LDA run on (Zn, Hf) co-doped layered hexagonal AlN with 12.5% Zn and 12.5% Hf on the cation sites, layers held flat, stress-free, Al36Zn6Hf6N48 SQS supercell, one configuration (remark: not checked against measurements) finished: lattice constant a = 3.345 Å, lattice constant c = 4.249 Å
r2SCAN+rVV10 run on hydroxylated (0001) surface of α-Al2O3 with a bridging OH density of 15.3 nm⁻², reaction O-H* + WCl5 → O-WCl4* + HCl (first ligand exchange), surface supercell of 1.37 nm² finished: zero-point correction to the adsorption energy before reaction = -0.03 eV, zero-point correction to the reaction energy (from the separated reactants to the separated products) = -0.13 eV